Calculated properties

A (112̄0) slab of scandium diboride (approximately 11 Å thick) was studied in LDA, where its density of states within about 0.2 eV of the Fermi level equals 0.385 states/eV per atom.

Within r²SCAN+D3(BJ), As₂Ge₃P₄Si₃ [Cm, No. 8] is found to have a hole mass (harmonic mean over directions) of 0.321 m_e.